First-principles data

r²SCAN+rVV10 predicts that the reaction GeCl4 → GeCl3* + Cl* on dried amorphous SiO2 with 1.4 × 10¹⁴ free OH/cm² and strained, exposed surface Si (1.45 nm² supercell) (remark: one patch of a glass that a learned potential made; the slab has a lower form) has a length of the new Cl-Si bond in the product of 2.05 Å and a length of the new Ge-O bond in the product of 1.76 Å.